| crystal | symmetry | functional | remark | maximum zone-center phonon frequency (no LO-TO splitting) [1/cm] |
|---|---|---|---|---|
| CdInAsS | R3m | r²SCAN | without LO-TO splitting | 273 |